Simulation summary

1. TiRu2Ga (P4/mmm, no. 123): PBEsol resistivity ρ at 300 K 13.5 μΩ cm